First-principles data

## orthorhombic Hf$_3$SiN (Cmcm, No. 63), (110) facet, 9.6 Å film
r2SCAN+SOC results
WF: 3.69 eV

## Mg6CrNiO8 (P4/mmm), neutral O vacancy (next to 2 Cr and 4 Mg), 32-atom cell
r2SCAN+rVV10 results
electronic density of states near the Fermi level (within about 0.4 eV): 0.093 states/eV per atom
spin polarisation near the Fermi level: -34.54 %
total spin moment m$_s$ of the cell: 10.71 μ_B
largest local magnetic moment (spin contribution): 3.136 μ_B

## monoclinic Fe$_3$Si$_4$ (C2/m, No. 12), (010) facet, 5.4 Å film
r²SCAN results
remark: doubtful
WF: 4.51 eV

## rhombohedral CoNi (R-3m, No. 166)
HSE06 results
remark: doubtful: the run may have ended in a false, metastable or unconverged electronic or spin state
magnetic moment per atom: 1.40 μ_B/atom
lab value: Co0.5Ni0.5 (alloy, fcc, Fm-3m): saturation moment per atom 1.173 μB (298 K)

## cubic Sr$_2$FeTaO$_6$ (Fm-3m, No. 225)
PBEsol+DMFT results
remark: not the ground state
largest paramagnetic-state d-shell local moment at long times: 4.679 μ_B
largest unscreened (instantaneous) d-shell local moment: 4.709 μ_B

## LiSnBr$_3$, 2D form
TASK results
ionization potential (IP): 6.81 eV

## orthorhombic Ta$_3$MoS$_6$Se$_2$ (Imm2, No. 44), neutral Se self-interstitial, 24-atom cell
r2SCAN+D3(BJ) results
maximum atomic displacement in the host lattice: 0.233 angstrom

## hexagonal AgAlO$_2$ (P6$_3$/mmc, No. 194), substitutional Se impurity at the Ag site, 1 in 8
HSE06 results
remark: doubtful
total spin moment m$_s$ of the cell: 0.500 μ_B
largest local magnetic moment (spin contribution): 0.155 μ_B